DFT results

1. rhombohedral TiCo [R-3m, #166]: DFT (PBE) (remark: doubtful: the cell and its end members may not have kept one structure) alloy formation energy referenced to the P63/mmc phases of titanium and cobalt -350.9 meV/atom